{"compound": "CuSi3P4", "space_group": "Fmm2, #42", "method": "DFT-r2SCAN", "shear modulus G [GPa]": 47.8, "modulus of elasticity [GPa]": 124, "Poisson's ratio": 0.29, "density ρ [g cm⁻³]": 3.15, "bulk modulus under hydrostatic loading [GPa]": 99.3, "universal anisotropy": 0.94}